First-principles data

| Compound | Symmetry | Method | Result |
|---|---|---|---|
| N₂S₃Cl₂ | P2₁, no. 4 | r2SCAN+rVV10 | electron mass (at 4° from a) 0.67 m_e; electron mass (along b) 3.0 m_e; electron mass (at 4° from the normal to the ab plane) 11 m_e |
| KCd(NO₂)₃ | R3, no. 146 | r2SCAN meta-GGA | electron mass (in the ab plane) 35 m_e; electron mass (along c) 25 m_e |
| InF3 | Cmcm | r2SCAN meta-GGA | electron mass (along c) 0.52 m_e; electron mass (along a) 0.53 m_e; electron mass (along b) 0.55 m_e |
| Cs₂H₂As₂O₇ | C2/c, no. 15 | r2SCAN meta-GGA | electron mass (at 16° from the normal to the bc plane) 0.52 m_e; electron mass (along b) 0.55 m_e; electron mass (at 16° from c) 0.59 m_e |
| AsS | P2₁2₁2₁, no. 19 | r2SCAN+rVV10 | electron mass (along a) 0.47 m_e; electron mass (along c) 1.4 m_e; electron mass (along b) 3.9 m_e |
| RbNa₂YCl₆ | R3, no. 146 | r2SCAN+rVV10 | electron mass (in the ab plane) 14 m_e; electron mass (along c) 7.7 m_e |
| CuRhS₂ | P2₁/m, no. 11 | r2SCAN meta-GGA | electron mass (at 6° from the normal to the ab plane) 0.32 m_e; electron mass (along b) 0.37 m_e; electron mass (at 6° from a) 0.45 m_e |
| Li₂Sc(HPO₄)(PO₄) | P2₁, no. 4 | r2SCAN meta-GGA | electron mass (at 5° from a) 6.7 m_e; electron mass (along b) 26 m_e; electron mass (at 5° from the normal to the ab plane) 44 m_e |
| SrCa3N2I2 | P3m1 | r2SCAN meta-GGA | electron mass (in the ab plane) 0.64 m_e; electron mass (along c) 1.6 m_e |
| K₃YSi₂O₇ | P6₃/mmc, no. 194 | r2SCAN meta-GGA | electron mass (in the ab plane) 0.65 m_e; electron mass (along c) 0.57 m_e |
| Ca₅PbS₆ | C2/m, no. 12 | r2SCAN meta-GGA | electron mass (along [101]) 0.44 m_e; electron mass (along b) 0.46 m_e; electron mass (along [10−1]) 0.58 m_e |
| Ba2Cr4GeSe10 | P-1 | r2SCAN+rVV10 | electron mass (at 15° from b) 1.1 m_e; electron mass (at 15° from a) 2.0 m_e |
| La₂TiS₅ | Pnma, no. 62 | r2SCAN meta-GGA | electron mass (along b) 3.2 m_e; electron mass (along c) 5.9 m_e; electron mass (along a) 18 m_e |
| La₃TaO₇ | P1̄, no. 2 | r2SCAN meta-GGA | electron mass (along c) 0.80 m_e; electron mass (normal to the ac plane) 2.4 m_e; electron mass (along a) 20 m_e |
| Fe₃Ga₂Si₃ | P1̄, no. 2 | r2SCAN meta-GGA | electron mass (at 16° from a) 3.4 m_e; electron mass (at 12° from c) 5.2 m_e; electron mass (at 17° from the normal to the ac plane) 11 m_e |
| InGa3N4 | P3m1 | r2SCAN meta-GGA | electron mass (in the ab plane) 0.15 m_e; electron mass (along c) 0.14 m_e |
| KAgZnBr₄ | P2₁/m, no. 11 | r2SCAN+rVV10 | electron mass (along b) 0.31 m_e; electron mass (at 2° from a) 0.32 m_e; electron mass (at 2° from the normal to the ab plane) 0.36 m_e |
| K₅TlBr₆ | C2/m, no. 12 | r2SCAN+rVV10 | electron mass (at 3° from a) 0.67 m_e; electron mass (along b) 0.69 m_e; electron mass (at 3° from the normal to the ab plane) 2.7 m_e |
| Tl₃DyBi₂Se₆ | C2/m, no. 12 | r2SCAN+rVV10 | electron mass (at 12° from [10−1]) 0.16 m_e; electron mass (along b) 0.32 m_e; electron mass (at 17° from [101]) 0.41 m_e |
| MgNiGeO₄ | Imma, no. 74 | r2SCAN+U | electron mass (along b) 0.33 m_e; electron mass (along c) 0.37 m_e; electron mass (along a) 0.39 m_e |
| Fr2Se2O5 | Cm | r2SCAN+rVV10 | electron mass (at 21° from [101]) 1.2 m_e; electron mass (at 14° from [10−1]) 3.1 m_e; electron mass (along b) 15 m_e |
| MgAsS₂Br | C2/m, no. 12 | r2SCAN+rVV10 | electron mass (along b) 0.17 m_e; electron mass (at 23° from [101]) 1.9 m_e; electron mass (at 8° from [10−1]) 6.0 m_e |
| Sc6WO12 | R-3 | r2SCAN meta-GGA | electron mass (in the ab plane) 18 m_e; electron mass (along c) 3.4 m_e |
| Tl₃Y₃NpS₈ | R3̄m, no. 166 | r2SCAN+rVV10 | electron mass (in the ab plane) 2.9 m_e |